Computed values

At the LAK on r2SCAN geometries level, an O atom (bonded to 4 In; to 3 In without the defect; 3.42 Å from the defect) at interstitial H (charge -1; as H on metal; nearest metals In at 1.9 Å, In at 1.9 Å, In at 2.4 Å, In at 3.1 Å and In at 3.2 Å) in amorphous In-Ga oxide (In:Ga = 3:1) (remark: such values missed their lab check; a learned potential made the glass; usually not the lowest form at this charge) shows a quadrupole coupling C_Q of ¹⁷O of 3.24 MHz.

According to optB86b-vdW, an antiparallel bilayer of Bi2SeTe2 sliding from AbCaB CbAcB to AbCaB AcBaC stacking (site letters run upward through the stack, cations lowercase and anions uppercase) (remark: the same calculation in r2SCAN+rVV10 missed its lab check; sensitive to the choice of valence shells) has a width of a shear domain wall (Frenkel-Kontorova model) of 3.34 nm.

At the r²SCAN level, an O atom (neighbours Zn at 1.92 Å (which has 4 O), Zn at 2.01 Å (4 O), In at 2.22 Å (5 O), In at 2.27 Å (6 O)) in amorphous In-Zn oxide (In:Zn = 1:1) (defect-free, quenched sample 7) (remark: not checked against measurements; a learned potential made the glass) shows an initial-state O 1s binding-energy shift (relative to its element's mean in the defect-free film) of -0.22 eV.

At the r2SCAN with a full core hole level, an O atom (neighbours Zn at 1.96 Å (which has 4 O), In at 2.02 Å (4 O), In at 2.08 Å (5 O)) in amorphous In-Ga-Zn oxide (In:Ga:Zn = 2:3:1) (defect-free, quenched sample 7, 1 eV broadening, energy scale calibrated to ZnO's measured peak) (remark: such values missed their lab check; a learned potential made the glass) shows an onset of the O K-edge absorption (where the cross-section reaches 0.25 Mb) of 531.54 eV, a centroid of the O K-edge absorption (over 528 to 548 eV) of 538.41 eV, a peak energy of the O K-edge absorption (1st of 5 peaks) of 533.0 eV, a peak energy of the O K-edge absorption (2nd of 5 peaks) of 535.4 eV, a peak energy of the O K-edge absorption (3rd of 5 peaks) of 537.4 eV and a peak energy of the O K-edge absorption (4th of 5 peaks) of 541.2 eV.

According to DD-PBE0 on HSE06 geometries, a substitutional Pd impurity at the Sn site (PdSn) in rutile stannic oxide [P42/mnm] (charge state -1, total spin 1/2, point group close to C2h) has a net spin on all the O atoms of 0.33 electrons, a net spin on all the Pd atoms of 0.65 electrons and a net spin on all the Sn atoms of 0.01 electrons.

At the r²SCAN level, one impact of a neutral 25 eV Ar atom on α-quartz SiO2(0001) with 9.7 geminal silanols per nm², after adding 5.6 HCl per nm² (incident along the normal, aimed at a point 0.1 Å from the highest Si atom, on a line that passes 1.22 Å from Cl 0.6 Å above the top and 0.10 Å from Si 1.1 Å below the top, slab at 0 K, at the moment of the greatest force on the projectile) (remark: not checked against measurements; one trajectory, not a mean) shows a potential energy (relative to the slab at rest and the projectile far away) of 7.60 eV.

At the r2SCAN + T-matrix level, interstitial Al (Al_i) in beta-gallium(III) oxide [C2/m] (net charge +3 e) (remark: not checked against measurements; the defect's scattering is probably a little low; a charged defect's resonance can depend on the cell's size) shows a lowest resonant phonon-scattering frequency (sharp or broad, from the scattering phase shifts) of 2.8 THz.

At the TASK level, interstitial H near the SiO2/GaN(1-100) interface (on the a-SiO2 side, 2.1 Å from interface 1, bonds: 1 O at charge +1, 1 Ga at charge -1) (remark: one site in one model; a metastable level in HSE06; the H stays a proton, with its electrons on the stack's own atoms; the same calculation in HSE06 missed its lab check) shows a transition level above valence band of GaN (+1/0) of 3.06 eV.

At the r²SCAN level, Ta on Hf's site next to interstitial N in monoclinic HfO2 [P21/c] (charge 0, on the O site with 3 Hf at 2.04 to 2.14 Å) (remark: such values missed their lab check) shows an initial-state O 1s binding-energy shift from the perfect crystal (one atom 3.2 Å from the defect's centre) of -0.39 eV, an initial-state O 1s binding-energy shift from the perfect crystal (one atom 3.3 Å from the defect's centre) of 0.00 eV, an initial-state O 1s binding-energy shift from the perfect crystal (one atom 3.4 Å from the defect's centre, the lower in value of 2 sorts there) of -0.02 eV, an initial-state O 1s binding-energy shift from the perfect crystal (one atom 3.4 Å from the defect's centre, the higher in value of 2 sorts there) of 0.18 eV, an initial-state O 1s binding-energy shift from the perfect crystal (one atom 3.7 Å from the defect's centre) of 0.05 eV and an initial-state O 1s binding-energy shift from the perfect crystal (one atom 5.7 Å from the defect's centre) of -0.17 eV.

According to r²SCAN, Bi on Ti's site in amorphous Ru50Ti50 (mean over sites) (remark: not checked against measurements; a learned potential made the glass; only 1 site gave a value) has a substitution energy (against bulk Bi and bulk Ti) of 2.02 eV.

At the ωB97M-V/C-PCM//B3LYP-D4 level, OH⁻-mediated Ge–O bond scission in the GeO2 model cluster Ge(OH)3-OGe(OH)3 in water (2 additional explicit H₂O, etchant at 1 mol L⁻¹, associative reaction path) (remark: this method missed its lab check) shows a Gibbs energy of the reactant complex relative to the separated reactants (25 °C) of -48.5 kJ/mol, a Gibbs energy of the first transition state relative to the separated reactants (Ge-O forms and H transfer, 25 °C) of -28.1 kJ/mol, a Gibbs energy of the intermediate relative to the separated reactants (adduct, 25 °C) of -62.2 kJ/mol, a Gibbs energy of the second transition state relative to the separated reactants (Ge-O breaks, 25 °C) of -28.8 kJ/mol and a Gibbs energy of the product complex relative to the separated reactants (25 °C) of -41.4 kJ/mol.

At the RPBE ΔSCF on r2SCAN+rVV10 geometries level, a Br atom (bonded to Si, and to Ru of the surface; one of 3 alike) of intact adsorbed SiBr4 on Ru(0001), with a quarter layer of O in hcp hollows (2×2) (coverage 0.99 per nm²) (remark: its lab check passed, but had no case like this; at best metastable, as a reacted form is lower) shows a core-level Br 3d5/2 binding energy (from the Fermi level, calibrated to one measured line) of 69.32 eV.

At the RPBE//rev-vdW-DF2 level, the ALD surface step RhF6* + Al* → RhF5* + AlF* on Rh(111) with 11.9 nm⁻² of preadsorbed Al (1.01 nm² surface supercell) (remark: the search may have missed a lower arrangement of the layer; the saddle is mainly another motion than the bond's breaking; further bonds break past the saddle) shows an energy of the transition state less that on the clean surface, both relative to the gas of -4.34 eV.

According to r2SCAN-D4/SMD//B3LYP-D4 with no outer waters, C9H6NO⁻ binding to [Cu(H2O)4]⁺ in water to give [Cu(C9H6NO)(H2O)] with release of 3 H2O (ligand, in any protonation state: 8-hydroxyquinolinate) (remark: the same calculation in ωB97M-V/SMD missed its lab check; the method's mean absolute error on like measurements is 10.1 log units) has a log10 of the binding constant at 25 °C of 16.7.

At the HSE06 level, Sc on Si's site in Si2N2O [Cmc21] (in its lowest form at each charge) (remark: the supercell may bias an open shell's anisotropy; not checked against measurements) shows a transition level above the valence band top at a hydrostatic volume change of -1.5% (+1/0) of 0.112 eV, a transition level above the valence band top at a hydrostatic volume change of +1.5% (+1/0) of 0.050 eV, a transition level above the valence band top at -2% biaxial strain in the (001) plane (+1/0) of 0.195 eV, a transition level above the valence band top at +2% biaxial strain in the (001) plane (+1/0) of 0.033 eV, a transition level above the valence band top at -1% strain under uniaxial stress along [100] (+1/0) of 0.097 eV and a transition level above the valence band top at +1% strain under uniaxial stress along [100] (+1/0) of 0.058 eV.

At the r2SCAN+rVV10 level, the reaction SiCl4 → SiCl3* + Cl* (dissociative adsorption) on bare Co(0001) (0.84 nm² cell) (remark: not checked against measurements) shows an adsorption energy before reaction (negative if bound) of -0.54 eV and a reaction energy (from the separated reactants to the product, at the best site found) of -2.43 eV.

According to DD-r2SCAN, Y at a substitutional site (YC) in diamond (carbon) (net spin moment: 0 μB for charge +1, 1 μB for charge 0) (remark: the spin is unsure; may be a broken-symmetry spin state; such values missed their lab check) has a vertical emission energy if radiative (electron capture at charge +1) of 4.08 eV, a vertical photoionization energy (electron release from charge 0) of 4.29 eV, a vertical emission energy if radiative (hole capture at charge 0) of 1.29 eV and a vertical photoionization energy (hole release from charge +1) of 1.50 eV.

According to r2SCAN ΔSCF on r2SCAN+rVV10 geometries, a C atom (bonded to 3 H and B, and to Ti of the surface; one of 2 alike) of intact adsorbed BMe3 on clean (001) face of TiSi2 in the C54 structure (areal coverage of 0.64 per square nanometer) (remark: its lab check passed, but had no case like this; the thin slab distorts; the surface is metastable, as it has a lower form; a bond of the surface opens) has a core-level C 1s binding energy (from the Fermi level, calibrated to one measured line) of 284.33 eV.

According to r²SCAN, an In atom (bonded to 6 O; 3.96 Å from the defect) at interstitial H (charge +1; as a hydroxyl; nearest metals In at 2.6 Å, In at 2.7 Å, In at 2.7 Å, Zn at 2.9 Å and Ga at 2.9 Å) in amorphous oxide with a metal composition of In:Ga:Zn = 5:1:6 (remark: such values missed their lab check, which had only other elements; a learned potential made the glass; includes a lasting rearrangement of the glass) has a quadrupole coupling C_Q of ¹¹⁵In of -117 MHz and a field-gradient asymmetry η of 0.10.

At the G0W0@ωB97X-D3(BJ)//ωB97X-D3(BJ) level, gaseous SiMe2(OiPr) (name: isopropoxodimethylsilicon) (remark: not checked against measurements) shows a binding energy of occupied level 13 (counted from the highest, with levels of like energy grouped) of 15.1 eV, a binding energy of occupied level 14 (counted from the highest, with levels of like energy grouped) of 15.6 eV, a binding energy of occupied level 15 (counted from the highest, with levels of like energy grouped) of 17.4 eV, a binding energy of occupied level 16 (counted from the highest, with levels of like energy grouped) of 19.5 eV, a binding energy of occupied level 17 (counted from the highest, with levels of like energy grouped) of 22.3 eV and a binding energy of occupied level 18 (counted from the highest, with levels of like energy grouped) of 22.5 eV.

According to r2SCAN on HSE06 geometries, Ca on Y's site next to N on O's site in cubic Y2O3 [Ia-3] (charge +1, spin 1/2, on the Y site with 6 O at a mean 2.28 Å, about C1 symmetry, nucleus: Y with 5 O at 2.21 to 2.33 Å and 1 N at 2.61 Å, 2.61 Å from the atom with the most spin) has a net spin on the atom (in its Voronoi cell) of 0.015 electrons.

At the rev-vdW-DF2//r2SCAN+rVV10 level, the reaction Al* + 3 F* + 2 CF3COOH(g) → Al vacancy + AlF(CF3COO)2(g) + 2 HF(g) at a top Al atom (originally bonded to 3 F and 3 O) on fluorinated α-Al2O3(0001) with 10.2×10¹⁴ F/cm² (rebuilt surface structure, A_cell = 1.37 nm²) (remark: r2SCAN+rVV10 missed its lab check on which materials etch; the surface has many rebuilt forms, and lower ones may exist) shows an overall reaction energy per atom removed of 4.13 eV.

At the PBEsol on r2SCAN geometries level, interstitially incorporated Ag in amorphous InGaZnO4 (E_F halfway between the valence and conduction band edges) (remark: not checked against measurements; a learned potential made the glass) shows a most stable charge state of 1 e.

At the optB88-vdW on rev-vdW-DF2 geometries level, an ordered monolayer of the alkyne C14H26 (R-C≡CH → RCC* + ½ H2, R = dodecyl) on adsorbate-free Al(111) surface (4.84 molecules/nm², 1 per cell) (remark: not checked against measurements; noisy by about 0.05 eV) shows a work function of the uncoated surface of 4.26 eV.

At the rev-vdW-DF2 level, the reaction AlH(CH3)2* → AlH(CH3)* + CH3* on Al-terminated RuAl(100) precovered with 2.5 Me-amd per nm² (1.61 nm² cell, Me-amd: N,N'-dimethylacetamidinate) (remark: this method missed its lab check on clean surfaces' barriers) shows an activation barrier from the adsorbed reactant of 0.97 eV, a reverse activation barrier from the separately adsorbed products of 0.88 eV and an energy of the transition state relative to the gas-phase reactant of -0.76 eV.

According to harmonic transition-state theory on RPBE//rev-vdW-DF2, (CH3)2NNH2* → CH3N(CH2)NH2* + H* on Mo(110) precovered with 10.7 CO/nm² (1.12 nm² surface supercell) (remark: the barrier may be too high, as the path starts above the reactants' lowest state; any barrier to entering the layer is left out; may be too fast, as any rise to the separated fragments isn't counted; further bonds break past the saddle) has a log10 of the reaction probability per collision from the gas (300 °C, if the layer doesn't block it) of -24.6.

At the optB86b-vdW level, a bilayer of MoSiGeN4 (N-Si-N-Mo-N-Ge-N from the bottom) on MoSi2N4 sliding from AbBcBbA BaAcAaB to AbBcBbA CbBaBbC stacking (sites lettered from the bottom, anions in capitals, strained to a common lattice) (remark: not checked against measurements) shows a lattice constant of 2.927 Å, a change in the electrostatic potential step (vacuum above minus below) of -0.2 mV, a switchable 2D polarization (half the magnitude of the change in the vertical dipole per area) of 0.001 pC/m and a peak interlayer shear stress (out of AbBcBbA BaAcAaB stacking) of 1188 MPa.

According to optB88-vdW on rev-vdW-DF2 geometries, an ordered monolayer of the carboxylic acid C3H6O2 (R-COOH → RCOO* + H*, R = ethyl, H* on a surface anion) on unpassivated (110) face of rutile-structured TiO2 (remark: this kind of calculation missed its lab check; sensitive to the slab's thickness; at one density or more, not every molecule is bonded to the surface; at one density or more, protons moved, so the layer isn't quite the equation's product) has a packing density with the lowest energy per molecule (out of 2.61, 3.49 and 5.23) of 2.61 molecules/nm².

According to PBEsol on HSE06 geometries, an O vacancy (charge +2; 5.3 Å into the amorphous HfO2 from the interface; nearest its centre are O at 0.4 Å, Hf at 2.1 Å and Hf at 2.1 Å) in a stack of HfO2 on Si(001) (remark: atoms' shifts narrowly missed their lab check; one small model of the interface; includes a wider rearrangement of the stack; atoms move off their sites; the defect has rebonded away from its first site) has an initial-state O 1s binding-energy shift caused by the defect (one atom 3.5 Å from the defect's centre, the lower in value of 2 sorts there) of 0.38 eV, an initial-state O 1s binding-energy shift caused by the defect (one atom 3.5 Å from the defect's centre, the higher in value of 2 sorts there) of 0.61 eV, an initial-state Hf 4f binding-energy shift caused by the defect (one atom 3.6 Å from the defect's centre) of 0.70 eV and an initial-state O 1s binding-energy shift caused by the defect (one atom 3.6 Å from the defect's centre) of 0.53 eV.

According to r²SCAN, Ag diffusion along the coincidence interface of Cu(111) with Ru(0001) (matched at 13:12 surface cells, rotated by 16.1°, Ru strained by -2.7% and -2.7%) (remark: this method missed its lab check; an idealized interface) has a migration barrier of the pair of substitutional Ag and a vacancy on Cu sites (along [-101]) of 0.87 eV and a migration barrier of the pair of substitutional Ag and a vacancy on Cu sites (along [1-21]) of 0.87 eV.

According to r²SCAN, C-doped AlP (F-43m, 7.6×10²⁰ cm⁻³, 3.12% of P sites substituted) (periodic neutral impurities, r2SCAN lattice of the undoped host, spin-orbit coupling neglected) (remark: the same calculation in HSE06 missed its lab check) has an optical effective mass (undoped host with as many holes in rigid bands) of 0.642 m_e and a unscreened plasma energy (undoped host with as many holes in rigid bands) of 1.28 eV.

At the HISS level, a substitutional Fe impurity at the La site (FeLa) in hexagonal lanthana (net spin moment: 6 μB for charge +1, 5 μB for charge 0) (remark: the host itself traps this carrier about as well; this method missed its lab check) shows a transition level above valence band (+1/0) of 1.25 eV and a transition level below conduction band (+1/0) of 4.65 eV.